- Rb2LiIrI6 (rubidium lithium iridium iodide) (#164), at 4 GPa: OFR2 calculated minimum direct band gap 1.207 eV